First-principles data

When the reaction Co(CO)3(NO) → Co(CO)2(NO)* + CO* at a full inhibitor layer of (dimethylamino)trimethylsilane (bound by SiMe3(NMe2) → SiC5H14N* + ½ H2; 1.9 per nm²) on Ru (0001), bare (1.57 nm² cell) is calculated with r2SCAN+rVV10 (remark: not checked against measurements; the inhibitors move aside, over an unknown barrier), the energy of the adsorbed products relative to the separated reactants is -3.60 eV.

We ran ωB97M-V//r2SCAN+rVV10 on the reaction Hf(MeCp)2Me(OMe) → Hf(MeCp)2(OMe)* + Me* (with one of the surface's OH pulled off it and onto the Hf in the product's settled form, so that the unit has no bond to the surface; Hf(MeCp)2Me(OMe) = methoxo(methyl)bis(methylcyclopentadienyl)hafnium) on amorphous InGaZnO4 with 6.9 OH per nm² (1.16 nm² cell) (remark: not checked against measurements; a product has no bond to the surface, and might desorb; one patch of a glass that a learned potential made; the slab has a lower form) and found that its reaction energy from the separated reactants to the adsorbed products, with the surface annealed is -2.46 eV.